When InGaZnO4:Ti (R3m) at a doping concentration of 7.7×10²⁰ cm⁻³ (6.25% of Ga replaced) (crystal with Ga and Zn in separate layers, periodic array of neutral dopants, at the undoped r2SCAN lattice, no spin-orbit coupling) is calculated with TASK on r2SCAN geometries (remark: not checked against measurements; dopant states pin the Fermi level, so the carrier count is an estimate), the mean energy of the third-lowest Ti d level in the conduction band (above the valence band edge) is 4.19 eV, the bottom of the third-lowest Ti d level in the conduction band (above the valence band edge) is 3.97 eV, the top of the third-lowest Ti d level in the conduction band (above the valence band edge) is 4.41 eV, the filling of the third-lowest Ti d level in the conduction band is 0.0 % and the share on Ti of the third-lowest Ti d level in the conduction band is 63 %.
When F-43m 3C-SiC with Sb impurities filling 3.12% of the Si sites (N_Sb = 1.5×10²¹ cm⁻³) (periodic array of neutral dopants, at the undoped r2SCAN lattice, no spin-orbit coupling) is calculated with LAK on r2SCAN geometries (remark: not checked against measurements), the band velocity renormalization v/v_undoped at the Fermi surface (corrected for Brillouin-zone folding) is 1, the Bloch spectral weight of the unfolded band at the Fermi level EF is 99 %, the Sb-derived fraction of the band at the Fermi level EF is 8.5 % and the band weight on replaced host atom (undoped, at FS) is 2.3 %.
When a Ta interstitial (Ta_i) in 3C-silicon carbide (charge +3, no free-carrier scattering, 1e20 defects/cm³) is calculated with r2SCAN + T-matrix and Boltzmann transport (remark: this method missed its lab check on dopants that give free carriers; the defect's scattering is probably a little low; may not be converged in the phonon mesh), the lattice thermal conductivity κL at 200 K is 134 W/mK, the lattice thermal conductivity κL at 400 K is 100 W/mK and the lattice thermal conductivity κL at 600 K is 80.7 W/mK.
We ran r2SCAN meta-GGA on an extra F atom in amorphous Ta4N5 (in one cell, at the highest saddle of the easiest endless path, with nearby atoms Ta 2.18, Ta 2.21, N 2.29, N 2.42, N 2.43 Å away, without zero-point energy) (remark: not checked against measurements; for H in metallic glasses such barriers are mostly above the measured ones; a learned potential made the glass) and found that its activation energy for permeation per atom relative to F2 gas is -1.21 eV.
When the gas-phase dissociative electron attachment e⁻ + MoO(OMe) → MoO + OCH3⁻ is calculated with CCSD(T)//ωB97X-D3(BJ) (remark: not checked against measurements; some of this molecule's thresholds have a large triples correction), the thermodynamic threshold (T = 0 K) is 3.08 eV.
When the dipolar dissociation (DD) channel e⁻ + SnCl3(OSiH3) → Cl⁻ + [SnCl2(OSiH3)]⁺ + e⁻ (gas phase) is calculated with r2SCAN-D4//ωB97X-D3(BJ) (remark: not checked against measurements), the thermodynamic threshold (T = 0 K) is 8.46 eV.
We ran HISS on the N_O defect in a-Ga-Zn-O (Ga/Zn = 2/1) (at an O site originally bonded to Ga at 1.83 Å, Ga at 1.94 Å, Zn at 2.09 Å) (remark: a learned potential made the glass; not checked against measurements, and a related check on crystals missed; one site in one model; includes a lasting rearrangement of the glass) and found that its transition level (-1/+1) below Ec is 2.06 eV and its transition level (-1/+1) above Ev is 2.19 eV.
We ran r2SCAN + Boltzmann transport with a constant mean free path on Zr5GaSn3 (P63/mcm) (r2SCAN structure) (remark: not checked against measurements) and found that its three-axis-averaged transverse orbital Δρ/ρ(0) at Bℓ = 100 T nm (ℓ the mean free path) is 4.3 %, its three-axis-averaged transverse orbital Δρ/ρ(0) at Bℓ = 1000 T nm (ℓ the mean free path) is 86 %, its three-axis-averaged longitudinal orbital magnetoresistance at Bλ = 100 T·nm is 1.9 % and its three-axis-averaged longitudinal orbital magnetoresistance at Bλ = 1000 T·nm is 27 %.